Relaxed structures from a DFT study of Be on Si's site next to Ga on Si's site in SiC (P63mc); 4H polytype, on the Si site with 4 C at 1.89 to 1.90 Å

They can include metastable forms, forms that only their symmetry keeps from distorting, and reference structures, such as a clean host or a free molecule. Many lattices were held, and may come from another functional. Learned potentials proposed many of the starting structures, and made any amorphous part.

A supercell with the defect (1 Be, 80 C, 1 Ga and 78 Si atoms, charge -1), relaxed in r2SCAN:
160
Lattice="-6.1558 10.6622 0 7.6948 -2.6655 -10.0772 -12.3116 -5.3311 0" pbc="T T T"
Si 1.54 -2.673 -10.074
Si -0.006 0.004 -10.073
Si 3.073 -0.004 -10.075
Si -7.688 2.664 -10.076
Si 1.532 2.668 -10.07
Si 4.613 2.661 -10.076
Si -3.06 5.33 -10.076
Si 0.003 5.331 -10.075
Si -1.546 2.669 -10.035
C -4.617 2.48 -8.254
C -6.16 -5.328 -8.189
C -3.094 -5.328 -8.188
C -7.7 -2.674 -8.187
C -4.623 -2.669 -8.189
C -1.551 -2.654 -8.192
C 1.542 -2.671 -8.186
C 4.629 -2.653 -8.189
C -3.109 -0.086 -8.24
C -9.23 0 -8.189
C -6.179 -0.027 -8.195
C 0 0.009 -8.187
C 3.073 -0.004 -8.187
C -10.769 2.671 -8.19
C -7.698 2.662 -8.189
C -1.524 2.675 -8.185
C 1.546 2.665 -8.184
C 0.027 5.34 -8.188
C -6.241 5.356 -8.231
C -2.978 5.371 -8.228
Si -4.624 -6.217 -7.559
Si -6.164 -3.554 -7.556
Si 0.008 -3.558 -7.552
Si -3.084 -3.549 -7.554
Si -7.706 -0.899 -7.558
Si 1.533 -0.889 -7.557
Si 4.614 -0.887 -7.559
Si -9.232 1.776 -7.56
Si -6.148 1.756 -7.557
Si -0.026 1.803 -7.559
Si 3.071 1.773 -7.557
Si -7.703 4.442 -7.559
Si -1.519 4.433 -7.566
Si 1.544 4.443 -7.56
Si -3.06 7.099 -7.564
Si 0.006 7.109 -7.561
Si -4.638 -0.873 -7.548
Si -1.54 -0.841 -7.542
Be -3.04 1.974 -7.461
Ga -4.562 4.412 -7.532
C -7.696 -6.22 -5.664
C -9.235 -3.556 -5.662
C -6.156 -3.552 -5.663
C -3.08 -3.55 -5.663
C -10.771 -0.887 -5.663
C -7.697 -0.891 -5.663
C -4.62 -0.882 -5.661
C -1.543 -0.88 -5.661
C 1.535 -0.89 -5.662
C -12.309 1.779 -5.665
C -9.233 1.778 -5.666
C -6.157 1.776 -5.661
C 0 1.781 -5.66
C -10.773 4.446 -5.665
C -7.695 4.444 -5.663
C -1.535 4.448 -5.662
C -6.157 7.104 -5.662
C -3.079 7.103 -5.666
C -3.075 1.792 -5.65
C -4.613 4.437 -5.554
Si -3.082 0.045 -5.055
Si -6.156 -5.33 -5.042
Si -7.696 -2.666 -5.039
Si -4.616 -2.657 -5.038
Si -1.538 -2.661 -5.042
Si -9.234 0.001 -5.043
Si -6.157 0.005 -5.037
Si -0.003 0.009 -5.04
Si 3.076 -0.002 -5.041
Si -10.77 2.666 -5.046
Si -7.689 2.666 -5.041
Si -4.596 2.652 -5.029
Si -1.561 2.659 -5.05
Si 1.533 2.665 -5.042
Si -9.23 5.333 -5.039
Si -6.148 5.319 -5.023
Si -3.078 5.32 -5.024
Si -0.004 5.329 -5.044
Si -4.616 7.991 -5.042
Si -1.542 7.991 -5.047
C -9.235 -5.333 -3.153
C -10.773 -2.665 -3.152
C -7.695 -2.667 -3.151
C -4.616 -2.665 -3.152
C -12.31 0.001 -3.152
C -9.231 0.002 -3.155
C -3.078 -0.001 -3.153
C 0 0.001 -3.15
C -13.854 2.661 -3.159
C -10.769 2.666 -3.159
C -12.311 5.33 -3.156
C -9.233 5.334 -3.152
C -7.692 7.997 -3.156
C -4.617 7.993 -3.152
C -6.157 -0.003 -3.147
C -7.695 2.667 -3.149
C -4.623 2.655 -3.126
C -1.534 2.67 -3.143
C -6.165 5.334 -3.134
C -3.07 5.333 -3.132
Si -10.773 -4.442 -2.521
Si -7.694 -4.446 -2.521
Si -12.313 -1.777 -2.52
Si -9.236 -1.776 -2.526
Si -6.153 -1.779 -2.516
Si -3.071 -1.771 -2.526
Si -13.85 0.886 -2.517
Si -10.772 0.888 -2.53
Si -7.692 0.89 -2.519
Si -4.614 0.885 -2.512
Si -1.541 0.893 -2.523
Si -12.315 3.548 -2.538
Si -3.079 3.549 -2.516
Si -15.39 3.55 -2.523
Si -9.231 3.558 -2.518
Si -6.154 3.553 -2.512
Si -10.77 6.219 -2.514
Si -7.696 6.222 -2.51
Si -4.617 6.215 -2.515
Si -6.155 8.885 -2.522
C -12.318 3.534 -0.659
C -10.769 -4.441 -0.625
C -12.31 -1.775 -0.622
C -9.239 -1.772 -0.638
C -6.152 -1.781 -0.623
C -13.85 0.883 -0.622
C -10.772 0.884 -0.635
C -7.692 0.89 -0.623
C -4.617 0.882 -0.616
C -1.536 0.89 -0.624
C -15.388 3.552 -0.628
C -9.234 3.559 -0.626
C -6.16 3.555 -0.616
C -3.08 3.551 -0.618
C -13.849 6.215 -0.632
C -10.772 6.217 -0.627
C -7.697 6.222 -0.623
C -4.617 6.219 -0.62
C -9.221 8.889 -0.641
C -6.15 8.887 -0.627
Si -12.309 -5.33 -0.002
Si -10.771 -2.662 0
Si -7.697 -2.668 -0.006
Si -12.31 0.002 0.001
Si -9.233 0.005 -0.005
Si -3.074 -0.004 -0.001
Si -13.851 2.66 -0.004
Si -10.778 2.682 -0.017
Si -1.54 2.666 -0.001
Si -12.3 5.307 -0.004
Si -4.617 7.995 0
